formula  case  functional  remark  Ru-H bond distance [Å]  shortest Ru–C bond length [Å]  longest Ru-C bond distance [Å]  shortest bond length Ru-Ru (to the surface) [Å]  longest bond length Ru-Ru (to the surface) [Å]  height h above the top non-H atom of the adsorbate-free slab [Å]
Ru(0001) (clean surface)  Ru atom (bonded to H and 6 C, and to 3 Ru of the surface) of intact adsorbed RuCp2, adsorbate coverage of 0.99 per nm²  r2SCAN+rVV10  partly dissociated, with a bond stretched by over 18%  1.90  2.22  2.40  2.61  2.62  2.1